Simulation summary

SCAN predicts that S₂Zr [No. 186] has a CBM effective mass of 0.72 m_0.